{"compound": "clean (111) surface of rhodium", "system": "band of the C-C stretch of CH bonded to two C and Rh (mixed with the bend of CH bonded to two C and Rh; the highest in wavenumber of 3 such; 2 modes per cell) at the reacting site after the step RuCp2 → Ru(C5H5)* + C5H5*, 1.0 nm² cell", "method": "r2SCAN+rVV10", "remark": "the product may have lower forms", "average length of the bonds undergoing the stretching vibration [Å]": 1.459, "bond-projected interatomic force constant in Cartesian coordinates [eV/Å²]": 22.9, "fraction of the band's vibrational character from the assigned motion [%]": 58}
{"compound": "perovskite-phase SrTiO3 with Ba occupying 6 of the Sr sites and Zr occupying 6 of the Ti sites in 8 formula units", "system": "one quasi-random cell, stress-free, space group Cm", "method": "DD-PBE0 on r2SCAN+rVV10 geometries", "remark": "not checked against measurements", "calculated band gap [eV]": 4.6}
{"compound": "amorphous In-Zn-O with In:Zn = 2:1", "system": "O atom (bonded to 2 In and 2 Zn; 3.53 Å from the defect) at interstitial H (charge +1; as a hydroxyl; nearest metals Zn at 2.4 Å, Zn at 2.6 Å, In at 2.7 Å, In at 2.9 Å and In at 2.9 Å)", "method": "HSE06 on r2SCAN geometries", "remark": "such values missed their lab check; a learned potential made the glass; the sign means little, as η is near 1", "C_Q (e²qQ/h) of ¹⁷O [MHz]": 3.43}
{"compound": "2H-MoS2 (P63/mmc) with F on 6.25% of the S sites (2.3×10²¹ cm⁻³)", "system": "bulk layered crystal, periodic array of neutral dopants, at the undoped r2SCAN+rVV10 lattice, site symmetry m, no spin-orbit coupling", "method": "LAK on r2SCAN+rVV10 geometries", "remark": "not checked against measurements; another form is close in energy, and other methods may prefer it; one dopant per cell can't show mixed charge states", "number of free carriers per dopant atom in the host bands": 0.00}
{"compound": "amorphous Ga2O3 (a-Ga2O3)", "system": "O atom (bonded to 3 Ga; 2.63 Å from the defect) at interstitial H (charge -1; as H on metal; nearest metals Ga at 1.5 Å, Ga at 2.5 Å, Ga at 2.8 Å, Ga at 3.0 Å and Ga at 3.2 Å)", "method": "r2SCAN", "remark": "not checked against measurements; a learned potential made the glass; usually not the lowest form at this charge; includes a lasting rearrangement of the glass; without the cell's charged background, about 0.2 eV higher per unit of positive charge; with the core hole its sign may differ", "initial-state O 1s core-level shift (CLS) from the mean O binding energy in the defect-free film [eV]": 0.17, "initial-state O 1s core-level binding energy shift relative to the same atom in the defect-free structure [eV]": -0.52}
{"compound": "amorphous indium gallium zinc oxide with an atomic ratio of In:Ga:Zn = 10:1:1", "system": "Zn atom (bonded to 4 O; 3.20 Å from the defect) at interstitial H (charge -1; as H on metal; nearest metals Ga at 1.6 Å, In at 2.9 Å, In at 3.1 Å, Zn at 3.2 Å and In at 3.3 Å)", "method": "HSE06 on r2SCAN geometries", "remark": "such values missed their lab check; a learned potential made the glass; the structure isn't a minimum in HSE06; usually not the lowest form at this charge", "zinc-67 quadrupolar coupling C_Q [MHz]": 25.6}
{"compound": "Hf-doped (11-21)[1-100] symmetric tilt GB in hcp Ru", "system": "substituting on the most open Ru site, one solute atom per 0.84 nm²", "method": "r2SCAN", "remark": "this method missed its lab check", "solute segregation energy, referenced to a substitutional site in bulk Ru (negative values favour segregation) [eV]": -0.50}
{"compound": "silicon carbide", "space_group": "F-43m", "system": "in uniaxial strain normal to (110), lateral lattice held", "method": "r2SCAN", "Cauchy stress at 18% tensile strain [GPa]": 53.9, "Cauchy stress at 21% tensile strain [GPa]": 56.2, "Cauchy stress at 24% tensile strain [GPa]": 57.3, "Cauchy stress at 27% tensile strain [GPa]": 57.4, "Cauchy stress at 30% tensile strain [GPa]": 56.6, "Cauchy stress at 33% tensile strain [GPa]": 55.0}
{"compound": "intermediate in the aqueous cleavage of the Si-Si bond of SiH2-SiH2 in the ring SiH2(SiH2)4 (a cluster model of amorphous silicon) by water", "system": "3 further explicit waters, in pure water, direct path with no adduct; at this point: with the bond broken and a new group on the center", "method": "ωB97M-V/SMD//B3LYP-D4", "partial charge on the central Si from IAO population analysis [e]": 0.85, "leaving-silicon IAO charge [e]": -0.30, "Wiberg bond index of the newly formed Si–O bond": 0.72}
{"compound": "(0001) face of bare cobalt", "system": "ordered monolayer of the phosphonic acid C18H39O3P (R-PO(OH)2 → RPO3H* + ½ H2, R = octadecyl), 3.81 molecules per nm², 1 per cell", "method": "optB88-vdW on rev-vdW-DF2 geometries", "remark": "this kind of calculation missed its lab check; such changes were mostly too negative; noisy by about 0.05 eV", "overlayer-induced change in work function ΔW [eV]": -1.45}
{"compound": "bixbyite indium oxide", "space_group": "Ia-3", "system": "Se_O defect, charge +1, spin 1/2, about C1 symmetry, nucleus: In with 5 O at 2.09 to 2.24 Å and 1 Se at 2.90 Å, 2.9 Å from the atom with the most spin", "method": "DD-PBE0 on HSE06 geometries", "remark": "this charge is never the stable one", "Voronoi atomic spin population ρ [electrons]": 0.033}
{"compound": "osmium", "space_group": "P63/mmc", "system": "Pd diffusing by the vacancy mechanism, on Os's site, paired with a vacancy of Os", "method": "PBEsol on r2SCAN geometries", "remark": "the same calculation in r2SCAN missed its lab check on differences between solutes", "activation energy of diffusion with equilibrium vacancies [eV]": 6.35, "extrinsic diffusion activation energy (fixed vacancy concentration) [eV]": 2.87}
{"compound": "gallium nitride", "system": "Ge_Ga–Fe_Ga center, charge +1, spin 5/2, about Cs symmetry, nucleus: N with 3 Ga at 1.94 to 1.95 Å and 1 Fe at 1.95 Å, 1.95 Å from the atom with the most spin, mean of 2 alike", "method": "PBEsol on HSE06 geometries", "isotropic part of the nitrogen-14 hyperfine tensor [MHz]": 4.12, "¹⁴N dipolar HFCC A_dip (A∥ = A_iso + 2A_dip) [MHz]": 0.99, "¹⁴N nuclear quadrupole coupling constant [MHz]": -0.73, "Voronoi atomic spin population ρ [electrons]": 0.210}
{"compound": "wurtzite AlN", "space_group": "P63mc", "system": "B on Al's site next to interstitial N, charge -1, Cs symmetry, local vibrational mode: the 2nd highest of 3", "method": "r2SCAN", "harmonic vibrational frequency [cm^-1]": 983, "harmonic vibrational frequency with the defect's ¹¹B replaced by ¹⁰B [cm^-1]": 992, "ν̃_harm (¹⁴N → ¹⁵N at the defect's N) [cm^-1]": 975, "harmonic vibrational wavenumber after ¹⁴N → ¹⁵N isotopic substitution of one N atom 1.49 Å from the defect's N [cm^-1]": 970}
{"compound": "AlN (wurtzite), In content 12.5% and Y content 12.5% of cation sites", "system": "stress-free, one quasi-random Al36In6Y6N48 cell, lowest unconstrained path found for polarization reversal in 48 formula units", "method": "LDA", "remark": "not checked against measurements", "barrier height for polarization switching [meV per formula unit]": 81.6}
{"compound": "SiO2/GaN (polar faces)", "system": "O atom (bonded to 2 Si at 1.56 to 1.66 Å with an angle of 168°; 2.4 Å from the defect's centre; 3.2 Å into the amorphous SiO2 from the interface at the Ga face (0001) of GaN) at an O vacancy (charge +2; 2.5 Å into the amorphous SiO2 from the interface at the Ga face (0001) of GaN) in a stack", "method": "HSE06 ΔSCF", "remark": "atoms' shifts narrowly missed their lab check; one small model of the interface; a bond of the stack has broken; this charge may be bound only by the small cell", "defect-induced shift in the O 1s binding energy of the same atom [eV]": 2.35}
{"compound": "platinum dialuminide", "space_group": "Fm-3m", "system": "V_Al–F complex, F next to 2 Al, one Pt atom moved from its own site to a site of Al", "method": "RPBE on rescaled r2SCAN geometries", "remark": "not checked against measurements; the lowest interstitial has a host atom off its site, which may take a high barrier to reach; in the undisturbed crystal it would dissolve less, bind to vacancies more strongly and perhaps move faster", "binding energy of interstitial fluorine to the vacancy excluding ZPE (positive for attraction) [eV]": 0.37, "trapping energy of interstitial fluorine at the vacancy (positive if trapping is favourable, including r2SCAN zero-point energy) [eV]": 0.36}
{"compound": "amorphous indium gallium zinc oxide with an atomic ratio of In:Ga:Zn = 1:4:1", "system": "O atom (bonded to 1 In, 1 Ga and 1 Zn; 2.70 Å from the defect) at interstitial H (charge -1; as H on metal; nearest metals Zn at 1.8 Å, In at 1.9 Å, Ga at 2.9 Å, Zn at 2.9 Å and In at 3.1 Å)", "method": "HSE06 on r2SCAN geometries", "remark": "such values missed their lab check; a learned potential made the glass; usually not the lowest form at this charge", "C_Q (e²qQ/h) of ¹⁷O [MHz]": 4.75}
{"compound": "Hf_i in amorphous Cu50Zr50", "system": "relaxed from the largest voids, mean over sites", "method": "r2SCAN", "remark": "not checked against measurements; a learned potential made the glass", "dissolution energy relative to bulk Hf [eV]": 0.79}
{"compound": "C dangling bond (backed by three C, a C on a Si site of the top layer) with added CH3 near the interface of SiO2 on the polar faces of 4H-SiC (model 4)", "system": "1.1 Å into the 4H-SiC from interface 1, the Si face, (0001), of 4H-SiC against SiO2", "method": "HSE06", "remark": "one site in one model; the site was built around H, so may be tight; a lower structure may be missing; its depth differs with its charge; not checked against measurements", "binding energy (positive if bound) relative to a free CH3 radical, charge 0 before and after [eV]": 2.71, "binding energy (positive if bound) relative to a free CH3 radical (Fermi level at the VBM of 4H-SiC) [eV]": 1.23, "binding energy (positive if bound) relative to a free CH3 radical (Fermi level at mid-gap of 4H-SiC) [eV]": 2.71, "binding energy (positive if bound) relative to a free CH3 radical (Fermi level at the CBM of 4H-SiC) [eV]": 2.71}
{"compound": "bare Si(100), with buckled dimers (p(2×2))", "system": "etch step CF3I(g) → CF3 (on 1 Si) + I (on 1 Si) (CF3I breaking its C-I bond), 1.18 nm² cell", "method": "rev-vdW-DF2//r2SCAN+rVV10", "remark": "not checked against measurements", "forward barrier from the adsorbed state [eV]": 0.40, "transition state energy E_TS referenced to the free reactants [eV]": -0.33, "reverse barrier [eV]": 2.65}
{"compound": "[Bi(C3H4N2)2(H2O)6]³⁺ complex in water", "system": "dodecahedral, singlet, ligand bound by 2 ring N, protonated at ring N ×2; ligand, in any protonation state: imidazole", "method": "ωB97M-V/SMD//B3LYP-D4 with no outer waters", "Bi–ligand Wiberg bond order (ring N donor)": 0.45, "smallest Wiberg bond order among the Bi–OH2 bonds": 0.14, "maximum Bi–OH₂ Wiberg bond index": 0.23}
{"compound": "bare Cu2O(111) surface", "system": "N atom (bonded to 2 C and Si, and to Cu of the surface) of intact adsorbed SiMe2(NMe2)2, coverage 0.81 per nm²", "method": "HSE06 ΔSCF on r2SCAN+rVV10 geometries", "remark": "not checked against measurements; another termination may be more stable; the surface is metastable, as it has a lower form", "N 1s core-electron binding energy shift (ΔCEBE) from N with 2 C and one Si as bonded neighbors in an isolated Me2Si(NMe2)2 molecule [eV]": 1.30}
{"compound": "α-quartz silica", "space_group": "P3221", "system": "F_i–Zr_Si center, charge 0, spin 1/2, about C1 symmetry, nucleus: Si with 4 O at 1.60 to 1.62 Å, 4.58 Å from the atom with the most spin", "method": "PBEsol on HSE06 geometries", "remark": "the isotropic part lacks core polarization", "²⁹Si Fermi contact term [MHz]": 1.40, "axial component b of the ²⁹Si hyperfine tensor (A∥ = a + 2b) [MHz]": -0.28}
{"compound": "an O vacancy holding one H in amorphous Ga-Sn-Zn oxide (Ga:Sn:Zn = 1:2:4)", "system": "charge +1, with H bonded to Sn at 1.83 Å, Zn at 1.92 Å, and 2.38 Å from the nearest O", "method": "r2SCAN", "remark": "a learned potential made the glass; this method's wavenumbers just missed their lab check", "highest H vibrational frequency in the harmonic approximation [cm^-1]": 1476, "Q_B(H) [e]": -0.42}
{"compound": "amorphous Ga-Zn-O with Ga:Zn = 2:1", "system": "Ga atom (bonded to 4 O at 1.82 to 1.86 Å) (the highest in coupling of 4 such), defect-free, quenched sample 8", "method": "r2SCAN", "remark": "such values missed their lab check; a learned potential made the glass", "⁷¹Ga quadrupolar coupling constant C_Q [MHz]": 16.9, "asymmetry parameter η of the electric field gradient tensor": 0.28}
{"compound": "Si3H8(ads) → SiH3SiHSiH3(ads) + H(ads) on C54 TiSi2(111) (Si termination, N(CH3)2 precoverage 3.7 nm⁻²)", "system": "1.36 nm² cell", "method": "rev-vdW-DF2", "remark": "this method missed its lab check on clean surfaces' barriers; the surface itself rearranges; the layer rearranges into a higher form than its reference, and a lower one may exist", "reverse barrier height, E_b,rev, from products at infinite separation on the surface [eV]": 0.58}
{"compound": "amorphous Ga-Zn oxide (Ga:Zn = 1:2)", "system": "Ga atom (with a share of the trapped electrons; neighbours O at 1.89, 1.90 and 1.95 Å; nearest metal Zn at 2.34 Å; 1.94 Å from the defect) at an O vacancy (charge 0; the missing O was bonded to 2 Ga and 1 Zn; nearest metals Zn at 1.5 Å, Ga at 1.9 Å, Ga at 2.4 Å, Ga at 2.9 Å and Zn at 3.2 Å)", "method": "r2SCAN", "remark": "a learned potential made the glass; includes a lasting rearrangement of the glass", "change in atomic-sphere s occupancy Δn_s (same atom, with the defect minus without)": 0.12}
{"compound": "SiMe3(NMe2) adsorbed on GaAs(110), with one OH on each top Ga and one H on each top As", "system": "coverage 0.74 per nm², reacted: SiC5H16N (with H from the surface, unbound)", "method": "ωB97M-V//r2SCAN+rVV10", "remark": "not checked against measurements; the surface is metastable, as it has a lower form; other products may be lower", "reactive chemisorption energy, gas-phase reference (negative = exothermic) [eV]": -1.50}
{"compound": "amorphous Ga-Zn-O with Ga:Zn = 1:5", "system": "O atom (of a hydroxyl; neighbours Zn at 2.03 Å (which has 4 O), Zn at 2.07 Å (5 O), Zn at 2.24 Å (4 O); H at 0.993 Å; 0.99 Å from the defect) at interstitial H (charge -1; as a hydroxyl; nearest metals Zn at 2.2 Å, Zn at 2.3 Å, Zn at 2.3 Å, Zn at 2.4 Å and Zn at 2.5 Å)", "method": "r2SCAN", "remark": "not checked against measurements; a learned potential made the glass; it may ionize in a larger cell; metals trap two of the electrons, and in HSE06 such forms are almost never as stable as charge +1; without the cell's charged background, about 0.2 eV higher per unit of positive charge; with the core hole its sign may differ", "initial-state O 1s core-level shift (CLS) from the mean O binding energy in the defect-free film [eV]": 0.58, "initial-state O 1s core-level binding energy shift relative to the same atom in the defect-free structure [eV]": 0.71}
{"compound": "β-Si3N4(0001) passivated by 6.0 NH2 and 6.0 NH per nm²", "system": "etch step (*N)2(*NH)Si(NH2) + HF(g) + HF(g) → (*N)(*NH)SiF(NH2) + *NH + HF(g) (HF breaking the Si-N back bond (to *N), with a second HF as the proton's relay), 1.50 nm² cell", "method": "ωB97M-V//r2SCAN+rVV10", "remark": "not checked against measurements", "reaction energy at infinite separation of both reactants and products [eV]": 0.64, "energy of the separated products relative to the separated reactants, at the most favourable site found [eV]": -0.28, "energy change from the separated reactants to the products as adsorbed, desorption not included [eV]": 0.31}
{"compound": "the aqueous cleavage of the Si-N bond of Si(NH2)(OH)2-NH2 (a cluster model of silicon nitride) by H2F3⁻", "system": "3 further explicit waters, etchant at 1 mol/L, associative path", "method": "PBE0-D3(BJ)/SMD//B3LYP-D4", "remark": "this method missed its lab check; the change with temperature is unreliable; ωB97M-V's Si-N barriers are far below those from measured etch rates", "log₁₀(k_TST/s⁻¹) per bond (80 °C, [etchant] = 1 M)": 7.0}